First-principles data

CsNaH2 [P4/nmm] by DFT-r2SCAN -> shortest Na–H distance 2.25 angstrom, shortest Cs–H distance 3.11 angstrom
Ru2AlGe (ruthenium aluminum germanide) [P4/mmm] by DFT-r2SCAN -> shear modulus 118 GPa, Young's modulus (Y) 304 GPa, ν 0.28, calculated density 9.44 g/cm^3, bulk modulus 235 GPa, universal anisotropy 0.05
Sr2SnF8 (strontium tin fluoride) [Cm] by DFT-r2SCAN -> shortest Sn–F distance 1.98 angstrom, shortest Sr–F distance 2.47 angstrom
Ca3Ag4Zn2 intermetallic [C2/m] by DFT-r2SCAN -> occupation n_4d per Ag atom 9.9, normalized first moment of the occupied Ag 4d projected density of states about E_F -5.11 eV, occupation n_3d per Zn atom 10, normalized first moment of the occupied Zn 3d projected density of states about E_F -7.48 eV
Ba2SrB6O12 [R-3c] by DFT-r2SCAN -> electron DOS effective mass 0.58 m0, conduction band effective density of states N_c at room temperature 1.1e+19 per cm³, energy of the next conduction band above the lowest one 1.01 eV, hole mass 3.0 m0, DOS effective mass m*_DOS (holes) 8.8 m0, effective density of states in the valence band at room temperature 6.6e+20 per cm³
LaTiTa3O11 (lanthanum titanium tantalum oxide) [C2] by DFT-r2SCAN -> shear modulus 70.4 GPa, Young's modulus (Y) 187 GPa, ν 0.33, calculated density 7.31 g/cm^3, bulk modulus 181 GPa, universal anisotropy 1.1
Na2ScGaI6 [R3] by r2SCAN+rVV10 -> mean Bader effective charge Q_B of Na 0.86 e, mean Bader effective charge Q_B of Sc 1.81 e, mean Bader effective charge Q_B of Ga 0.58 e, mean Bader effective charge Q_B of I -0.69 e
RaBAsO5 [P3121] by DFT-r2SCAN -> formation enthalpy -2.36 eV atom⁻¹
Ga2SbOCl7 [P21/m] by r2SCAN+rVV10 -> atomic volume 26.5 Å³ per atom
KPuF4 [P4/mmm] by r2SCAN+U -> formation enthalpy -3.83 eV atom⁻¹
La2AsTe [P4/mmm] by r2SCAN+rVV10 -> La 5d partial density of states at the Fermi level per eV per La atom 0.53, La 4f partial density of states at the Fermi level per eV per La atom 0.11, As 4s partial density of states at the Fermi level per eV per As atom 0.002, As 4p partial density of states at the Fermi level per eV per As atom 0.087, Te 5s partial density of states at the Fermi level per eV per Te atom 0.002, Te 5p partial density of states at the Fermi level per eV per Te atom 0.052
Sr2Pt3CuGe4 [P-4m2] by DFT-r2SCAN -> occupation n_5d per Pt atom 9.0, normalized first moment of the occupied Pt 5d projected density of states about E_F -3.80 eV, occupation n_3d per Cu atom 9.7, normalized first moment of the occupied Cu 3d projected density of states about E_F -3.20 eV, occupation n_4s per Ge atom 1.6, normalized first moment of the occupied Ge 4s projected density of states about E_F -8.90 eV
Sr2HfTcO6 (strontium hafnium technetium oxide) [Fm-3m] by DFT-r2SCAN -> net spin moment 0.00 μB per atom
Ba2Au4Zn3Ge (barium gold zinc germanide) [P-4m2] by DFT-r2SCAN -> Ba 5d partial density of states at the Fermi level per eV per Ba atom 0.50, Au 5d partial density of states at the Fermi level per eV per Au atom 0.055, Zn 3d partial density of states at the Fermi level per eV per Zn atom 0.004, Ge 4s partial density of states at the Fermi level per eV per Ge atom 0.037, Ge 4p partial density of states at the Fermi level per eV per Ge atom 0.44
WO(Se2O5)(SeO3) [Cc] by r2SCAN+rVV10 -> valence-band hole effective mass at an angle of 5° to a 4.3 m0, b-axis hole effective mass 19 m0, effective hole mass along a direction tilted 5° from the normal to the a–b plane 27 m0
Sr2Ca6Pd [Fm-3m] by DFT-r2SCAN -> density of electronic states at ε_F 0.57 per eV per atom